First-principles data

Calculations on Pb2BiTaO6 (space group P4/mmm) with GGA-PBEsol yield an electronic density of states near the Fermi level (within about 0.2 eV) of 0.196 states/eV per atom.

With DFT-LDA, we obtain for a 2D form of FePS4 (at the lattice parameters of NiPS4) an electronic density of states near the Fermi level (within about 0.2 eV) of 0.601 states/eV per atom, a spin polarization P close to the Fermi level of -95.98 % and a highest spin magnetic moment among all atomic sites of 0.811 Bohr magnetons.

Calculations on Tl (thallium) (space group Im-3m, cubic) with vdW-DF-cx (remark: doubtful) yield an electronic density of states near the Fermi level (within about 0.2 eV) of 0.433 states/eV per atom.

Calculations on PbMg (space group Pmma, orthorhombic) with r2SCAN meta-GGA (remark: doubtful) yield an electronic density of states near the Fermi level (within about 0.2 eV) of 0.377 states/eV per atom.

With GGA-PBEsol, we obtain for Na2H3 (space group R-3c) an electronic density of states near the Fermi level (within about 0.2 eV) of 0.422 states/eV per atom.

Calculations on CaCu5-type lanthanum pentanickel (external pressure of 8 GPa) with vdW-DF yield an electronic density of states near the Fermi level (within about 0.2 eV) of 1.186 states/eV per atom.

Calculations on TaRuO4 (space group Cmmm, orthorhombic) with WC yield an electronic density of states near the Fermi level (within about 0.2 eV) of 0.640 states/eV per atom, a spin polarization P close to the Fermi level of -20.33 % and a highest spin magnetic moment among all atomic sites of 0.222 Bohr magnetons.

With r2SCAN meta-GGA, we obtain for PtSnVSe6 (space group P3m1, trigonal) (+2% equibiaxial strain in (0001)) an electronic density of states near the Fermi level (within about 0.2 eV) of 0.388 states/eV per atom, a spin polarization P close to the Fermi level of 74.32 % and a highest spin magnetic moment among all atomic sites of 1.758 Bohr magnetons.

Calculations on alpha-tungsten monoboride with PW91 yield an electronic density of states near the Fermi level (within about 0.2 eV) of 0.299 states/eV per atom.

Calculations on Co3Mo3Ta2 (space group Amm2, orthorhombic) (external pressure of 9 GPa) with r2SCAN meta-GGA yield an electronic density of states near the Fermi level (within about 0.2 eV) of 1.129 states/eV per atom.

Calculations on TaTiTe4 (space group P-3m1, trigonal) with r2SCAN+rVV10 yield an electronic density of states near the Fermi level (within about 0.2 eV) of 0.550 states/eV per atom.

With DFT-LDA, we obtain for NbTaN2 (space group P-6m2, hexagonal) (uniaxial strain ∥ [11-20]: +3%) an electronic density of states near the Fermi level (within about 0.2 eV) of 0.080 states/eV per atom, a strain energy per atom of 14.96 meV per atom and a uniaxial stress (+ tensile, − compressive) of 15.55 GPa.